clean Cu(111), surface Cu atom (bonded to 9 Cu, and to N of the adsorbate; 0.1 Å above the adsorbate-free surface's top heavy atom; one of 3 alike) beside intact adsorbed NH, coverage 1.14 per nm²
functional: PBEsol ΔSCF on r2SCAN+rVV10 geometries
core-level Cu 2p3/2 binding energy (from the Fermi level, calibrated to one measured line): 932.60 eV
core-level Cu 2p3/2 binding-energy shift (relative to the substrate's own line): -0.22 eV